calcium palladium germanide Ca2Pd3Ge [R-3m] by r²SCAN => electron phonon coupling lambda 0.20, three lowest branches share of lambda 25 %, superconducting temperature 0.00 K, superconducting temperature anisotropic 0.00 K, Sommerfeld coefficient with phonon enhancement 4.6 mJ/(K² mol of formula units), states of both spins at Fermi level 0.27 per eV per atom
NiTiTeO6 [P-31c], calculated at 300 K by r2SCAN+U => cubic forces at classical thermal displacements percent of harmonic 13, four phonon percent of heat carrying phonons scattering 5, tunnelling percent of conductivity 4